Relaxed structures from a DFT study of interstitial C near the interface of SiO2 on the polar faces of 4H-SiC

They can include metastable forms and reference structures, such as a clean host or a free molecule. Learned potentials proposed many of the starting structures, and made any amorphous part.

A periodic cell (C92H8O63Si120), relaxed in r2SCAN:
283
Lattice="11.0972 0 0 -0.4268 11.089 0 -0.8096 0.6209 25.9901" pbc="T T T"
C 4.059 4.63 0.51
C 3.17 7.618 0.633
C 7.959 1.034 0.74
C 4.928 1.63 0.654
C 0.971 5.295 0.733
C 6.158 6.856 0.704
C 8.277 9.017 0.711
C 10.848 0.104 0.767
C 1.884 2.376 0.763
C 10.013 3.045 0.788
C 7.032 3.882 0.78
C 9.181 6.058 0.822
C 0.182 8.281 0.807
C 5.301 9.809 0.791
C 2.315 10.553 0.762
Si 3.622 2.893 1.244
Si 2.752 5.847 1.18
Si 5.738 5.123 1.301
Si 4.877 8.078 1.342
Si 1.894 8.81 1.349
Si 7.032 10.313 1.279
Si 1.458 0.655 1.385
Si 6.595 2.168 1.353
Si 0.605 3.572 1.39
Si 8.736 4.309 1.398
Si -0.227 6.577 1.442
Si 7.853 7.312 1.362
Si 9.983 9.491 1.386
Si 4.032 11.035 1.369
Si 9.631 1.358 1.501
C 2.75 5.835 3.132
C 6.595 2.143 3.239
C 3.619 2.892 3.168
C 5.729 5.103 3.199
C 7.875 7.309 3.241
C 4.879 8.063 3.223
C 1.905 8.796 3.234
C 7.035 10.304 3.198
C 4.035 11.028 3.244
C 1.467 0.661 3.262
C 9.602 1.381 3.334
C 0.617 3.601 3.267
C 8.735 4.347 3.269
C -0.223 6.563 3.293
C 10 9.513 3.264
Si 5.31 3.378 3.849
Si 2.338 4.117 3.831
Si 4.449 6.331 3.832
Si 6.593 8.562 3.846
Si 6.171 0.422 3.867
Si 3.184 1.17 3.861
Si 0.21 1.888 3.928
Si 8.299 2.624 3.9
Si 10.444 4.835 3.902
Si 7.439 5.585 3.865
Si 1.495 7.063 3.859
Si 9.582 7.795 3.897
Si 3.606 9.298 3.87
Si 0.62 10.018 3.884
Si 8.727 10.745 3.907
C 5.314 3.372 5.748
C 2.34 4.114 5.742
C 4.455 6.331 5.735
C 6.594 8.556 5.743
C 6.172 0.412 5.759
C 3.185 1.163 5.759
C 0.201 1.889 5.801
C 8.299 2.624 5.78
C 10.442 4.84 5.78
C 7.444 5.586 5.755
C 1.49 7.063 5.753
C 9.586 7.798 5.776
C 3.608 9.295 5.762
C 0.624 10.021 5.774
C 8.728 10.75 5.787
Si 1.484 0.659 6.407
Si 9.582 1.392 6.405
Si 6.588 2.133 6.393
Si 3.614 2.882 6.391
Si 0.636 3.618 6.4
Si 8.728 4.353 6.393
Si 5.733 5.099 6.375
Si 2.761 5.835 6.388
Si -0.22 6.569 6.388
Si 7.869 7.316 6.378
Si 4.886 8.058 6.375
Si 1.907 8.788 6.395
Si 10.015 9.523 6.404
Si 7.017 10.272 6.401
Si 4.039 11.019 6.394
C 1.485 0.659 8.291
C 9.583 1.393 8.28
C 6.588 2.128 8.277
C 3.616 2.873 8.284
C 0.637 3.617 8.281
C 8.731 4.351 8.269
C 5.732 5.099 8.259
C 2.757 5.833 8.279
C -0.219 6.57 8.265
C 7.87 7.321 8.255
C 4.887 8.057 8.264
C 1.906 8.786 8.282
C 10.019 9.527 8.283
C 7.018 10.276 8.285
C 4.04 11.015 8.288
Si 7.878 0.913 8.928
Si 4.891 1.646 8.949
Si 1.914 2.389 8.928
Si 10.026 3.114 8.902
Si 7.008 3.855 8.88
Si 4.029 4.598 8.916
Si 1.052 5.338 8.924
Si 9.16 6.093 8.871
Si 6.163 6.826 8.893
Si 3.189 7.556 8.918
Si 0.198 8.287 8.916
Si 8.303 9.046 8.903
Si 5.313 9.776 8.921
Si 2.337 10.511 8.917
Si -0.656 11.257 8.914
C 7 3.851 10.744
C 9.154 6.098 10.732
C 7.887 0.918 10.833
C 1.917 2.389 10.825
C 10.028 3.112 10.783
C 4.024 4.597 10.806
C 1.049 5.332 10.827
C 6.16 6.829 10.779
C 3.192 7.557 10.82
C 0.195 8.274 10.81
C 8.304 9.054 10.782
C 5.316 9.776 10.82
C 2.339 10.506 10.801
C -0.652 11.26 10.797
C 4.896 1.644 10.881
Si 8.71 4.369 11.292
Si 1.488 0.655 11.408
Si 5.749 5.094 11.386
Si -0.259 6.536 11.44
Si 7.873 7.315 11.383
Si 1.901 8.784 11.428
Si 10.02 9.53 11.404
Si 7.026 10.276 11.436
Si 9.603 1.404 11.461
Si 6.626 2.158 11.485
Si 3.609 2.892 11.499
Si 0.622 3.605 11.463
Si 2.759 5.833 11.452
Si 4.899 8.054 11.459
Si 4.034 10.986 11.478
C 8.686 4.381 13.07
C 5.739 5.091 13.227
C 7.879 7.341 13.234
C 1.511 0.642 13.26
C 1.885 8.778 13.304
C 10.031 9.529 13.277
C 7.022 10.288 13.323
C 9.631 1.401 13.399
C 6.658 2.167 13.432
C 0.613 3.586 13.377
C 2.763 5.85 13.355
C -0.286 6.492 13.358
C 4.908 8.052 13.399
C 4.038 10.964 13.395
C 3.608 2.904 13.461
Si 7.472 5.591 13.889
Si 4.516 6.297 13.908
Si 1.417 7.059 13.914
Si 9.578 7.786 13.855
Si 6.646 8.545 13.944
Si 0.631 10.023 13.897
Si 8.744 10.751 13.913
Si 6.177 0.424 13.965
Si 3.192 1.129 13.95
Si 0.274 1.838 13.981
Si 8.455 2.789 13.981
Si 5.371 3.42 13.96
Si 2.269 4.173 14.029
Si 10.273 4.698 13.957
Si 3.561 9.207 14.035
C 9.407 3.73 15.446
H 1.289 7.147 15.364
O 4.725 6.168 15.546
O 9.503 7.926 15.489
O 6.051 0.412 15.593
O 3.032 0.98 15.586
O 0.527 1.64 15.629
O 5.527 3.627 15.599
O 6.944 8.577 15.588
O 0.704 10.191 15.55
O 8.713 10.503 15.552
O 2.019 4.463 15.654
O 3.346 8.94 15.666
H 8.721 4.387 15.981
Si 8.446 8.99 16.112
Si 1.598 0.527 16.213
H 10.012 3.191 16.18
Si 5.214 4.942 16.493
Si 6.125 0.718 17.148
Si 2.431 5.119 17.082
O 2.452 6.736 17.114
Si 3.094 8.228 17.114
O 7.317 1.821 17.369
O 3.915 4.566 17.409
O 6.279 5.316 17.658
O 8.703 8.959 17.686
O 4.796 1.412 17.765
C 9.885 1.42 17.813
O 4.552 8.163 17.806
O 9.874 11.442 17.8
O 1.341 11.502 17.826
O 6.057 10.412 17.897
O 2.118 9.079 18.098
O 1.518 4.571 18.309
Si 8.344 2.272 18.495
O 8.688 3.823 18.585
O 8.943 6.514 18.745
Si 5.566 9.06 18.663
Si 8.377 8.022 18.947
Si 1.535 10.322 18.949
O 6.772 8.077 19.095
Si 4.537 2.209 19.16
Si 5.842 5.043 19.23
O 2.988 2.617 19.344
O 5.528 3.455 19.359
Si 8.656 5.146 19.553
Si 1.87 3.731 19.655
H 4.758 5.887 19.718
O 0.115 10.042 19.674
O 8.053 1.499 19.865
O 4.855 9.552 20.012
O 0.478 3.045 20.166
O 7.165 5.264 20.157
O 2.531 10.681 20.195
O 4.991 1.173 20.31
O 9.059 8.643 20.259
O 9.753 4.905 20.702
Si 4.079 10.775 20.7
Si -0.981 9.721 20.818
O 2.409 4.681 20.879
Si 8.658 1.185 21.345
Si -0.531 3.639 21.312
O 9.269 11.034 21.269
O 9.515 2.501 21.738
O 1.034 6.722 21.762
O -0.247 9.048 22.094
Si 1.646 5.278 22.187
O 4.536 10.678 22.25
O 7.366 0.931 22.286
O 0.412 4.233 22.502
Si 0.181 7.656 22.776
Si 5.619 11.524 23.121
O 9.955 6.807 23.215
O 2.532 5.536 23.512
O 5.217 1.58 23.86
O 8.843 4.454 24.099
O 1.135 7.928 24.059
O 4.077 3.699 24.22
O 9.767 2.024 24.318
O 5.08 5.983 24.317
O 3.934 8.174 24.273
O 6.676 8.243 24.28
O 2.391 10.114 24.339
O 8.7 10.375 24.332
O 6.149 10.644 24.349
O -0.004 11.225 24.337
O 2.613 1.577 24.371
Si 9.587 5.877 24.482
Si 3.673 5.18 24.618
Si 4.058 2.209 24.768
Si 5.321 7.507 24.829
Si 2.443 8.559 24.778
Si 7.316 9.66 24.854
Si 1.496 11.311 24.913
Si 9.63 11.619 24.898
Si 8.802 3.117 25.053
O 7.451 2.132 25.329
O -0.093 5.668 25.289
O 8.537 6.753 25.361
H 0.994 3.009 25.658
H 6.256 4.492 25.676
H -0.649 8.855 25.702
H 4.457 10.438 25.689

A periodic cell (C92H8O63Si120, charge +1, net moment 1 μB), relaxed in HSE06:
283
Lattice="11.0972 0 0 -0.4268 11.089 0 -0.8096 0.6209 25.9901" pbc="T T T"
C 4.057 4.633 0.527
C 4.928 1.635 0.674
C 0.969 5.298 0.745
C 6.155 6.861 0.725
C 3.167 7.622 0.651
C 8.274 9.025 0.73
C 10.847 0.111 0.79
C 7.961 1.044 0.754
C 1.885 2.379 0.784
C 10.014 3.049 0.812
C 7.031 3.887 0.8
C 9.181 6.062 0.83
C 0.18 8.286 0.828
C 5.302 9.814 0.808
C 2.314 10.557 0.783
Si 2.75 5.85 1.197
Si 3.623 2.897 1.262
Si 5.736 5.127 1.317
Si 7.032 10.323 1.298
Si 1.457 0.66 1.406
Si 6.596 2.174 1.374
Si 0.606 3.577 1.411
Si 8.735 4.315 1.417
Si 7.853 7.315 1.376
Si 4.875 8.083 1.358
Si 1.892 8.815 1.368
Si 9.981 9.495 1.405
Si 4.032 11.04 1.386
Si 9.63 1.363 1.524
Si -0.228 6.58 1.46
C 2.75 5.838 3.144
C 3.619 2.896 3.183
C 5.728 5.107 3.214
C 4.878 8.067 3.237
C 7.035 10.309 3.213
C 1.467 0.664 3.28
C 6.594 2.147 3.256
C 0.618 3.605 3.284
C 8.735 4.351 3.285
C -0.223 6.566 3.31
C 7.875 7.313 3.254
C 1.905 8.8 3.25
C 9.999 9.517 3.28
C 4.035 11.032 3.26
C 9.602 1.385 3.354
Si 2.339 4.121 3.841
Si 4.448 6.335 3.841
Si 6.171 0.426 3.879
Si 3.185 1.174 3.871
Si 0.21 1.892 3.94
Si 8.298 2.629 3.912
Si 5.31 3.382 3.86
Si 10.444 4.839 3.913
Si 7.438 5.589 3.874
Si 1.495 7.067 3.868
Si 9.581 7.798 3.906
Si 6.593 8.566 3.853
Si 3.606 9.302 3.88
Si 0.619 10.021 3.895
Si 8.727 10.748 3.919
C 4.455 6.334 5.742
C 6.172 0.415 5.768
C 3.186 1.166 5.768
C 0.202 1.892 5.812
C 8.299 2.627 5.791
C 5.314 3.375 5.757
C 2.341 4.117 5.751
C 10.442 4.842 5.791
C 7.444 5.589 5.764
C 1.491 7.066 5.761
C 9.586 7.801 5.785
C 6.594 8.559 5.75
C 3.608 9.299 5.771
C 0.624 10.023 5.784
C 8.728 10.753 5.798
Si 1.485 0.661 6.409
Si 9.583 1.395 6.407
Si 6.588 2.136 6.394
Si 3.614 2.884 6.393
Si 0.636 3.621 6.402
Si 8.729 4.356 6.394
Si 5.733 5.102 6.375
Si 2.761 5.837 6.389
Si -0.218 6.571 6.388
Si 7.869 7.319 6.378
Si 4.886 8.061 6.375
Si 1.908 8.791 6.396
Si 10.015 9.526 6.406
Si 7.017 10.274 6.402
Si 4.039 11.022 6.397
C 1.486 0.661 8.294
C 9.584 1.395 8.285
C 6.588 2.129 8.28
C 3.617 2.875 8.287
C 0.638 3.618 8.286
C 8.732 4.353 8.272
C 5.733 5.1 8.261
C 2.757 5.835 8.281
C -0.217 6.572 8.267
C 7.87 7.324 8.256
C 4.887 8.059 8.264
C 1.907 8.788 8.285
C 10.02 9.529 8.287
C 7.018 10.278 8.288
C 4.04 11.018 8.291
Si 7.879 0.914 8.922
Si 4.891 1.647 8.945
Si 1.916 2.389 8.923
Si 10.026 3.116 8.897
Si 7.009 3.856 8.871
Si 4.029 4.599 8.907
Si 1.053 5.34 8.918
Si 9.162 6.095 8.861
Si 6.163 6.829 8.882
Si 3.19 7.558 8.912
Si 0.2 8.289 8.91
Si 8.304 9.048 8.894
Si 5.313 9.778 8.915
Si 2.338 10.513 8.913
Si -0.654 11.258 8.908
C 7.001 3.851 10.739
C 9.157 6.1 10.726
C 7.889 0.919 10.828
C 1.921 2.389 10.821
C 10.028 3.114 10.785
C 4.023 4.597 10.8
C 1.051 5.331 10.822
C 6.161 6.831 10.77
C 3.193 7.557 10.814
C 0.197 8.273 10.806
C 8.306 9.057 10.777
C 5.317 9.777 10.815
C 2.34 10.508 10.799
C -0.65 11.26 10.794
C 4.898 1.645 10.879
Si 8.713 4.37 11.271
Si 1.49 0.656 11.397
Si 9.605 1.4 11.447
Si 0.627 3.603 11.449
Si 5.743 5.095 11.353
Si 2.76 5.835 11.439
Si -0.254 6.537 11.425
Si 7.876 7.323 11.351
Si 4.897 8.057 11.444
Si 1.903 8.785 11.416
Si 10.024 9.529 11.39
Si 7.025 10.278 11.421
Si 6.627 2.157 11.471
Si 3.611 2.892 11.489
Si 4.034 10.987 11.467
C 8.684 4.388 13.065
C 5.738 5.094 13.206
C 7.88 7.341 13.216
C 1.512 0.644 13.254
C 2.767 5.85 13.343
C -0.281 6.484 13.345
C 1.887 8.777 13.293
C 10.033 9.524 13.267
C 7.024 10.286 13.31
C 9.634 1.395 13.387
C 6.667 2.167 13.423
C 0.62 3.58 13.363
C 4.907 8.055 13.384
C 4.038 10.964 13.388
C 3.615 2.908 13.455
Si 7.457 5.601 13.749
Si 9.587 7.782 13.834
Si 6.178 0.421 13.944
Si 3.193 1.131 13.935
Si 5.378 3.419 13.944
Si 10.295 4.695 13.923
Si 4.513 6.305 13.888
Si 1.422 7.058 13.9
Si 6.64 8.55 13.921
Si 0.636 10.023 13.881
Si 8.745 10.743 13.896
Si 0.273 1.835 13.971
Si 8.461 2.776 13.952
Si 2.275 4.174 14.015
Si 3.559 9.207 14.024
H 1.29 7.142 15.349
C 9.413 3.738 15.394
O 4.751 6.172 15.522
O 9.491 7.899 15.469
O 0.707 10.193 15.532
O 8.714 10.484 15.537
O 6.064 0.404 15.575
O 3.024 0.995 15.572
O 0.502 1.631 15.63
O 5.573 3.657 15.576
O 2.018 4.466 15.639
O 6.945 8.558 15.561
O 3.35 8.936 15.657
H 8.713 4.417 15.89
H 10.018 3.234 16.144
Si 8.441 8.969 16.084
Si 1.599 0.528 16.188
Si 5.207 4.948 16.477
Si 6.096 0.681 17.128
Si 2.429 5.122 17.065
O 2.451 6.736 17.093
Si 3.083 8.229 17.103
O 7.305 1.779 17.375
O 3.915 4.567 17.385
O 6.278 5.324 17.635
O 4.779 1.388 17.738
O 8.695 8.95 17.661
O 9.871 11.429 17.747
O 4.529 8.162 17.817
O 1.308 11.495 17.808
O 6.036 10.392 17.887
C 9.729 1.262 17.964
O 2.098 9.079 18.077
O 1.531 4.573 18.299
Si 8.195 2.322 18.553
O 8.683 3.819 18.563
O 8.943 6.512 18.739
Si 5.553 9.046 18.671
Si 8.374 8.022 18.932
Si 1.531 10.32 18.937
Si 4.553 2.194 19.133
O 6.771 8.072 19.082
Si 5.856 5.01 19.201
O 3.03 2.657 19.338
O 5.622 3.396 19.27
Si 8.666 5.151 19.551
Si 1.892 3.752 19.653
H 4.741 5.792 19.72
O 0.108 10.066 19.672
O 8.053 1.492 19.887
O 4.863 9.546 20.024
O 0.505 3.045 20.148
O 7.169 5.243 20.134
O 9.065 8.65 20.229
O 2.542 10.681 20.166
O 5.002 1.163 20.279
O 9.764 4.875 20.677
Si 4.082 10.774 20.697
Si -0.976 9.709 20.822
O 2.42 4.701 20.872
Si -0.503 3.625 21.303
O 9.257 11.019 21.257
Si 8.666 1.175 21.383
O 9.547 2.484 21.722
O 1.036 6.716 21.776
O -0.252 9.025 22.085
Si 1.662 5.279 22.194
O 4.536 10.703 22.242
O 7.365 0.943 22.297
O 0.434 4.222 22.484
Si 0.186 7.646 22.795
Si 5.615 11.533 23.137
O 9.965 6.796 23.237
O 2.541 5.524 23.518
O 5.215 1.585 23.874
O 8.847 4.453 24.128
O 1.143 7.933 24.064
O 4.084 3.702 24.241
O 9.748 2.022 24.334
O 5.075 5.992 24.336
O 3.932 8.183 24.296
O 6.673 8.248 24.309
O 6.15 10.644 24.348
O 2.617 1.58 24.393
O 2.38 10.119 24.36
O 8.698 10.381 24.358
O -0.007 11.242 24.361
Si 9.588 5.876 24.511
Si 3.676 5.181 24.637
Si 4.059 2.214 24.789
Si 2.442 8.567 24.798
Si 5.316 7.514 24.852
Si 7.313 9.666 24.875
Si 1.493 11.319 24.936
Si 9.627 11.624 24.926
Si 8.8 3.117 25.083
O -0.097 5.677 25.32
O 7.451 2.137 25.366
O 8.539 6.75 25.385
H 0.995 3.009 25.681
H 6.255 4.497 25.696
H -0.65 8.863 25.724
H 4.46 10.443 25.707
